First-principles data

reaction Co(tmeda)Cl2* → CoCl2* + tmeda* on Si-terminated CoSi2(111) precovered with 8.1 Cl per nm², 1.49 nm² cell, tmeda: tetramethylethylenediamine
functional: r2SCAN+rVV10//rev-vdW-DF2
remark: the same calculation in rev-vdW-DF2 missed its lab check on clean surfaces' barriers; the surface itself rearranges; the clean surface was searched harder than the layer; only an estimate, as no saddle converged; it binds differently on the clean surface
energy of the transition state less that on the clean surface, both relative to the gas: 2.93 eV

the reaction SiH3N(CH3)2* → N(CH3)2* + SiH3* on Si-terminated TaSi2(10-12) precovered with 17.7 Ta per nm², 1.53 nm² cell
functional: optB88-vdW//rev-vdW-DF2
remark: the same calculation in rev-vdW-DF2 missed its lab check on clean surfaces' barriers; the layer has a lower arrangement that the search missed; the clean surface's value is doubtful; further bonds break past the saddle
energy of the transition state less that on the clean surface, both relative to the gas: -2.13 eV

the reaction SiH3N(CH3)2* → N(CH3)2* + SiH3* on Si-terminated PtSi(011) (axes b < a < c) precovered with 3.8 N(CH3)2 per nm², 1.58 nm² cell
functional: optB88-vdW//rev-vdW-DF2
remark: the same calculation in rev-vdW-DF2 missed its lab check on clean surfaces' barriers; it binds differently on the clean surface
energy of the transition state less that on the clean surface, both relative to the gas: 0.91 eV

reaction Rh(acac)(cod)* → Rh(cod)* + acac* on Rh(211) precovered with 7.9 O per nm², 1.78 nm² cell, acac: acetylacetonate, cod: 1,5-cyclooctadiene
functional: RPBE//rev-vdW-DF2
remark: the clean surface was searched harder than the layer; only an estimate, as no saddle converged; it binds differently on the clean surface
energy of the transition state less that on the clean surface, both relative to the gas: 1.12 eV

reaction Ni(iPr-dad)2* → Ni(iPr-dad)* + iPr-dad* on Ni/Si-terminated NiSi(111) precovered with 7.8 Ni per nm², 1.54 nm² cell, iPr-dad: 1,4-diisopropyl-1,4-diazabutadiene
functional: optB88-vdW//rev-vdW-DF2
remark: the same calculation in rev-vdW-DF2 missed its lab check on clean surfaces' barriers; the clean surface's value is doubtful; DFT didn't follow the whole path; it binds differently on the clean surface
energy of the transition state less that on the clean surface, both relative to the gas: -0.20 eV

bond scission in SiH4* yielding SiH3* + H* on Si-terminated Mo3Si(110) after adsorption of an additional 17.7 Si atoms nm⁻², periodic surface cell of 1.35 square nanometres
functional: optB88-vdW//rev-vdW-DF2
remark: the same calculation in rev-vdW-DF2 missed its lab check on clean surfaces' barriers; the saddle has no imaginary mode on a rigid slab; the search may have missed a lower arrangement of the layer; it binds differently on the clean surface
energy of the transition state less that on the clean surface, both relative to the gas: 1.46 eV

the reaction SiH2I2* → SiHI2* + H* on Si-terminated IrSi(011) (axes b < a < c) precovered with 4.4 PF3 per nm², 1.57 nm² cell
functional: r2SCAN+rVV10//rev-vdW-DF2
remark: the same calculation in rev-vdW-DF2 missed its lab check on clean surfaces' barriers; the barrier may be too low, as DFT didn't follow the whole path; it binds differently on the clean surface
energy of the transition state less that on the clean surface, both relative to the gas: 1.80 eV

surface step SiH3N(CH3)2(ads) → N(CH3)2(ads) + SiH3(ads) on Co/Si-terminated CoSi(100) with a preadsorbed iPr-amd coverage of 1.3 nm⁻², 1.56 nm² cell, iPr-amd: N,N'-diisopropylacetamidinate
functional: rev-vdW-DF2
remark: this method missed its lab check on clean surfaces' barriers; the program warned about an electronic state; only an estimate, as no saddle converged; the clean surface's cell may differ in width
energy of the transition state less that on the clean surface, both relative to the gas: 0.95 eV

reaction Ru(Me-amd)2(CO)2* → Ru(CH3NC(CH3)NCH2)(Me-amd)(CO)2* + H* on Al-terminated RuAl(100) precovered with 2.5 CH3 per nm², 1.61 nm² cell, Me-amd: N,N'-dimethylacetamidinate
functional: r2SCAN+rVV10//rev-vdW-DF2
remark: the same calculation in rev-vdW-DF2 missed its lab check on clean surfaces' barriers; the barrier may be far too high, as the path may not begin at the reactant's lowest pose; it binds differently on the clean surface
energy of the transition state less that on the clean surface, both relative to the gas: -0.62 eV

the reaction AlH3(N(CH3)3)* → AlH3* + N(CH3)3* on Ir(111) precovered with 6.8 Cl per nm², 1.03 nm² cell
functional: r2SCAN+rVV10//rev-vdW-DF2
remark: the same calculation in rev-vdW-DF2 missed its lab check on clean surfaces' barriers; only an estimate, as no saddle converged; the clean surface's value is doubtful
energy of the transition state less that on the clean surface, both relative to the gas: 0.10 eV

reaction CH3CH2OH* + Cl* → CH3CH2O* + HCl* on Mo(110) precovered with 8.0 Cl per nm², periodic surface cell of 1.12 square nanometres
functional: r2SCAN+rVV10//rev-vdW-DF2
remark: the same calculation in rev-vdW-DF2 missed its lab check on clean surfaces' barriers; the barrier may be too high, as the path starts above the reactants' lowest state; the layer rearranges into a higher form than its reference, and a lower one may exist; it binds differently on the clean surface
energy of the transition state less that on the clean surface, both relative to the gas: 1.62 eV

reaction AlH(CH3)2* → AlH(CH3)* + CH3* on Al-terminated θ-CuAl2(001) precovered with 3.8 (Cp) per nm², periodic surface cell of 1.83 square nanometres
functional: optB88-vdW//rev-vdW-DF2
remark: the same calculation in rev-vdW-DF2 missed its lab check on clean surfaces' barriers; the barrier may be far too high, as the path may not begin at the reactant's lowest pose; the saddle has no imaginary mode on a rigid slab; the surface itself rearranges; the layer rearranges into a higher form than its reference, and a lower one may exist; the search may have missed a lower arrangement of the layer; it binds differently on the clean surface; the clean surface's cell may differ in width
energy of the transition state less that on the clean surface, both relative to the gas: 1.69 eV